Compound	System	Theory	Remark	0 K thermochemical threshold energy [eV]
gas-phase dissociative electron attachment e⁻ + AlH(NMe2) → AlH⁻ + NMe2	-	ωB97M-V//ωB97X-D3(BJ)	not checked against measurements	2.25
electron-induced heterolysis RhH(PF3)4 → RhH(PF3)3⁺ + PF3⁻ in the gas phase	-	r2SCAN-D4//ωB97X-D3(BJ)	not checked against measurements	10.01
H-loss channel forming AlH(SH)⁻ in DEA to gaseous AlH2(SH)	-	r2SCAN-D4//ωB97X-D3(BJ)	not checked against measurements	2.03
the gas-phase dissociative ionization e⁻ + HfMe(OMe) → HfMe⁺ + OCH3 + 2 e⁻	-	r2SCAN-D4//ωB97X-D3(BJ)	not checked against measurements	11.16
gas-phase ion-pair formation e⁻ + InEt(hmds) → In(hmds)⁻ + C2H5⁺ + e⁻	hmds: bis(trimethylsilyl)amido	ωB97M-V//ωB97X-D3(BJ)	not checked against measurements	8.23
F-loss channel forming GaI2⁻ in DEA to gaseous GaFI2	-	B2GP-PLYP-D3(BJ)//ωB97X-D3(BJ)	not checked against measurements	1.95
e + IrOCl → O + IrCl+ + 2e (dissociative ionization, gas phase)	-	PBE0-D3(BJ)//ωB97X-D3(BJ)	not checked against measurements	14.03
the gas-phase dissociative ionization e⁻ + ZrCl(NH2)3 → ZrCl(NH2)2 + NH2⁺ + 2 e⁻	-	B2GP-PLYP-D3(BJ)//ωB97X-D3(BJ)	not checked against measurements	15.36
gas-phase dissociative electron attachment e⁻ + BMe(OEt) → BMe + OEt⁻	-	r2SCAN-D4//ωB97X-D3(BJ)	not checked against measurements	3.35
gas-phase dissociative ionization e⁻ + 4-MeC6H4NH2 → C6H6N (SMILES Nc1cc[c]cc1) + CH3⁺ + 2 e⁻	parent molecule: 4-methylaniline	PBE0-D3(BJ)//ωB97X-D3(BJ)	-	14.35
Cl-loss channel forming SF3⁻ in DEA to gaseous SF3Cl	-	CCSD(T)//ωB97X-D3(BJ)	not checked against measurements	-0.63
gas-phase dissociative ionization e⁻ + HfF2(NMe2) → HfF2⁺ + NMe2 + 2 e⁻	-	PBE0-D3(BJ)//ωB97X-D3(BJ)	not checked against measurements	11.54
gas-phase ion-pair formation e⁻ + GaMe(NHMe) → GaMe⁺ + NHMe⁻ + e⁻	-	r2SCAN-D4//ωB97X-D3(BJ)	not checked against measurements	9.32
the gas-phase ion-pair formation e⁻ + SnMe2(NH2)2 → SnMe(NH2)2⁺ + CH3⁻ + e⁻	-	PBE0-D3(BJ)//ωB97X-D3(BJ)	not checked against measurements	9.10
gas-phase dissociative electron attachment e⁻ + WCp2H2 → WCp2H + H⁻	-	r2SCAN-D4//ωB97X-D3(BJ)	not checked against measurements	2.38
dipolar dissociation (DD) channel e⁻ + IrI3 → I⁻ + [IrI2]⁺ + e⁻ (gas phase)	-	B2GP-PLYP-D3(BJ)//ωB97X-D3(BJ)	not checked against measurements; a ground state's spin is unsure	7.67